## CoSb2Ti5 in I4/mcm
r2SCAN meta-GGA results
nearest-neighbour Ti–Co distance: 2.56 Å
shortest Ti–Ti bond length: 2.57 Å
nearest-neighbour Ti–Sb distance: 2.73 Å